According to DFT-r2SCAN, tetragonal AuNbTi2 (P4/mmm) has an E_f of -0.28 eV atom⁻¹.
According to HSE06+D3(BJ), trigonal HgO (P3_221) ((11-20)-plane biaxial strain: +4.5%) (remark: without LO-TO splitting) has a maximum zone-center phonon frequency (no LO-TO splitting) of 653 cm^-1.
According to HISS, monoclinic CuAcF6 (C2/m) has a cell volume per atom of 12.6 A^3/atom.
According to DFT-r2SCAN, rhombohedral SbP3 (R3) has a calculated band gap Eg of 1.01 eV.
At the EAM (force field) level, alpha-Ti ((10-10)-plane biaxial strain: -1.2%) (remark: without LO-TO splitting) shows a maximum zone-center phonon frequency (no LO-TO splitting) of 329 cm^-1.
At the DFT (LDA) level, Pt3S2 (R32) shows a mean density of states in a window of roughly ±0.2 eV centred on EF of 0.330 states/eV per atom.
According to WC, AuAgIn3Sn (Pmm2) (at 4.5 GPa) has a mean density of states in a window of roughly ±0.2 eV centred on EF of 0.358 states/eV per atom.
According to DFT-PBEsol, trigonal Cd3HgSTe3 (P3m1) has a lowest Γ-point phonon frequency excluding acoustic modes (imaginary reported as negative) of 19.85 cm^-1.